Within optB88-vdW, Ca₄Au₃Zn (space group Pmm2) is found to have a N(E) within ~0.4 eV of E_F of 0.586 states/eV per atom.
Sb at the Se position (SbSe) in Ta₃WS₆Se₂ (space group Imm2) (1/4 substitution) was studied in rVV10, where its N(E) within ~0.4 eV of E_F equals 0.516 states/eV per atom.